[MACE-MPA-0 (machine-learned potential)] Ti4O (Pm-3m, no. 221), on the lattice of Zr4O: lowest optical phonon frequency at Γ (imaginary shown as negative) = -161.0 1/cm
[r²SCAN+D3(BJ)] TeSe2 (C2, no. 5), -3% uniaxial strain along [010]: lowest optical phonon frequency at Γ (imaginary shown as negative) = 105.9 1/cm
[r²SCAN] Cd2STe (Pmn21), at 1.5 GPa: lowest optical phonon frequency at Γ (imaginary shown as negative) = 30.39 1/cm
[r²SCAN] La2Ni3Ge (P-6m2), -0.5% biaxial strain in the (0001) plane: lowest optical phonon frequency at Γ (imaginary shown as negative) = 73.76 1/cm
[r²SCAN] NaAuCdSiS2Se2 (P1, no. 1), on the lattice of NaAgCdSiS2Se2: lowest optical phonon frequency at Γ (imaginary shown as negative) = 41.87 1/cm, ε∞ (isotropic average) = 5.748, static refractive index n(0) averaged over directions = 2.398
[GGA-PBEsol] Cd3SnS3Te (R3m, no. 160): lowest optical phonon frequency at Γ (imaginary shown as negative) = 45.68 1/cm
[GGA-PBEsol] TiMo2GaC2 (P63/mmc, no. 194): lowest optical phonon frequency at Γ (imaginary shown as negative) = 70.01 1/cm, ρph(300 K) in the ab plane = 33.58 μΩ cm, phonon-limited electrical resistivity ρc at 300 K = 104.9 μΩ cm, λep = 0.421, electron mean free path at 300 K = 4.173 nm
[optPBE-vdW] Ba2IrCu (R3m, no. 160): lowest optical phonon frequency at Γ (imaginary shown as negative) = 57.36 1/cm
[r²SCAN] KBiIn2I5Cl (P1, no. 1): lowest optical phonon frequency at Γ (imaginary shown as negative) = 28.44 1/cm
[GGA-PBEsol] KAu2 (Imma, no. 74): lowest optical phonon frequency at Γ (imaginary shown as negative) = 39.98 1/cm
[GGA-PBEsol] MgTiRhGa (F-43m, no. 216): lowest optical phonon frequency at Γ (imaginary shown as negative) = 168.4 1/cm, ε∞ (isotropic average) = 23.42, isotropic average of the lattice thermal conductivity tensor at 300 K = 9.172 W m⁻¹ K⁻¹, orientation-averaged phonon thermal conductivity at 300 K for isotopically pure material = 9.270 W m⁻¹ K⁻¹, static refractive index n(0) averaged over directions = 4.839, signed birefringence (nε − nω) = 0.000
[SevenNet-l3i5 (machine-learned potential)] Cr6PdPtN2 (Fm-3m, no. 225), +2.25% shear strain between [001] and [110]: lowest optical phonon frequency at Γ (imaginary shown as negative) = -132.1 1/cm